Simulation summary

compound & system & theory & remark & solution energy (from the free gas, negative if bound) [eV] \\
\hline
glassy SiO$_{2}$ of low density & one N2 molecule, at the minimum-energy site of one simulation cell, centre 3.26 Å from the closest atom of the guest-free glass, closest contact N···O = 3.17 Å & rev-vdW-DF2 on r2SCAN+rVV10 geometries & not checked against measurements; the glass is a bond-switching model & -0.27 \\